Simulation summary

* Pb$_{2}$SnMgTe$_{4}$ in C2/m, monoclinic: PBEsol average distance from the Mg site to its 6 nearest neighbors 3.006 Å
* In4MgS3 in P2/c: r2SCAN average distance from the Mg site to its 6 nearest neighbors 3.052 Å